revTPSS gives Ta$_{3}$VC$_{4}$ (No. 47) (fixed Ta$_{3}$NbC$_{4}$ cell) a calculated bandgap energy of 0.0 eV.
r²SCAN predicts that ordered Ge$_{0.25}$Si$_{0.75}$ (No. 10) has a VRH shear modulus G of 66.17 GPa, a VRH Young's modulus of 159.8 GPa, a ν$_{H}$ of 0.207, an empirical-model Hv of 9.992 GPa and a longitudinal wave speed c$_{L}$ in a polycrystal of 7.553 km/s.
GGA-PBEsol predicts that ZrTa$_{2}$Nb$_{3}$N$_{6}$ (No. 12) has an electronic density of states near the Fermi level (within about 0.4 eV) of 0.406 states/eV per atom.
SCAN predicts that Y$_{4}$P$_{2}$Te$_{3}$ (No. 215) has a calculated E$_{g}$ (direct) of 0.337 eV.